Simulation summary

formula, symmetry, system, theory, remark, result
gaseous GeH3(CF3), -, name: (trifluoromethyl)germane, G0W0@ωB97X-D3(BJ)//ωB97X-D3(BJ), -, "binding energy of occupied level 7 (counted from the highest, with levels of like energy grouped) 20.0 eV"
Langmuir–Hinshelwood step SiH4* + F* → SiH3* + HF* on the (0001) surface of Ru precovered with 11.8 F per nm², -, in-plane cell area 1.02 nm², optB88-vdW//rev-vdW-DF2, "the same calculation in rev-vdW-DF2 missed its lab check on clean surfaces' barriers; the barrier may be too high, as the path starts above the reactants' lowest state; only an estimate, as no saddle converged", activation barrier from the separately adsorbed reactants 1.50 eV
pristine (010) surface of β-Ga2O3, -, "ordered monolayer of the amine C4H11N (R-NH2 → RNH2*, R = butyl)", rev-vdW-DF2, "not checked against measurements; the uncoated surface has a lower, rebuilt form; a small difference, which magnifies errors; at one density or more, includes a rearrangement of the surface", "reaction energy per added molecule (on going from 1.46 to 2.91 per nm², negative if favourable) -1.8 eV; reaction energy per added molecule (on going from 2.91 to 4.37 per nm², negative if favourable) -1.5 eV"
hexagonal Zr, "P6_3/mmc, hexagonal", Pd diffusing interstitially, RPBE on r²SCAN geometries, not checked against measurements; activation energies built on it missed their lab check, migration barrier (in all three dimensions) 0.11 eV
the reaction IrH(PF3)4(g) + 4 N2O(g) → Ir(s) + 4 POF3(g) + 1/2 H2(g) + 4 N2(g), -, -, optB88-vdW//rev-vdW-DF2, "this method missed its lab check, putting depositions too far uphill", electronic reaction energy -10.52 eV; reaction free energy with each gas at 1 bar (200 °C) -13.06 eV; reaction free energy with each gas at 1 bar (300 °C) -13.53 eV; reaction free energy with each gas at 1 bar (400 °C) -14.00 eV
"NH2/NH-terminated a-Si3N4 (4.3 NH2 nm⁻², 4.3 NH nm⁻²)", -, "C atom (in C11H20O2; bonded to 4 C; C-C 1.53 to 1.57 Å) of reacted 2,2,6,6-tetramethyl-3,5-heptanedione (enol) (inserted into a surface Si-N bond), areal coverage of 0.43 per square nanometer", HSE06 ΔSCF on r²SCAN+rVV10 geometries, "not checked against measurements; one small patch, and a learned potential made the glass; the surface is metastable, as it has a lower form; other products may be lower", "core-level C 1s binding-energy shift (relative to C bonded to 4 C in gaseous Hthd, 1.53, 1.53, 1.54 and 1.54 Å from its heavy neighbours) -1.73 eV"
4H-SiC, P63mc, "Ca on Si's site, 4H polytype, charge -1, spin 1/2, on the quasi-cubic site of Si, about Cs symmetry, nucleus: Si with 4 C at 1.86 to 1.90 Å, 1.86 Å from the atom with the most spin, mean of 3 alike", PBEsol on HSE06 geometries, the isotropic part lacks core polarization, isotropic ²⁹Si hyperfine coupling a 16.2 MHz; axial ²⁹Si hyperfine coupling b (A∥ = a + 2b) 0.34 MHz
"the gas-phase dissociative ionization e⁻ + Co(MeCp)(C4H6) → Co(MeCp)⁺ + 1,3-C4H6 + 2 e⁻", -, ligand: butadiene, PBE0-D3(BJ)//ωB97X-D3(BJ), not checked against measurements; the double hybrid and the other functionals disagree, thermochemical threshold energy at 0 K 8.88 eV
Ta, P42/mnm, dissolved Zn, RPBE on r²SCAN geometries, the same calculation in r2SCAN missed its lab check, "equilibrium activation energy of diffusion as an interstitial, from its most stable site 3.56 eV"
In_Hf near the a-HfO2/a-InGa3Zn2O8 interface, -, "depth 1.4 Å in a-HfO2 from interface 2, CN(O) = 6, E_F at the a-InGa3Zn2O8 VBM, chemical potentials from tetragonal In and hcp Hf", r2SCAN meta-GGA, one site in one model; not checked against measurements, formation energy (charge 0) 7.53 eV; formation energy (charge -1) 7.72 eV
F-Si(100)(2×1) with one Si-F bond on each dimer atom, -, "one impact of a neutral 50 eV Ar atom, 75° off-normal incidence, trajectory 0.63 Å from F sitting 1.5 Å above the top and 1.83 Å from F sitting 1.5 Å above the top, 0 K substrate, depths referenced to the uppermost host atom, positive downward, negative above it", r²SCAN molecular dynamics, "one trajectory, not a mean", depth of the projectile (at 25.9 fs) -3.70 Å; depth of the projectile (at 30.1 fs) -3.53 Å; depth of the projectile (at 51.1 fs) -2.74 Å; depth of the projectile (at 60 fs) -2.50 Å; depth of the projectile (at 72.9 fs) -2.84 Å; depth of the projectile (at 111.2 fs) -4.36 Å
hexagonal Co, "P6_3/mmc, hexagonal", "tensile axis ∥ [0001], all other σ_ij = 0", DFT (PBEsol), past the first instability in PBEsol, stiffness of the softest long-wavelength acoustic wave (at 12.5% tensile strain) 34.5 GPa; stiffness of the softest long-wavelength acoustic wave (at 20% tensile strain) -1.6 GPa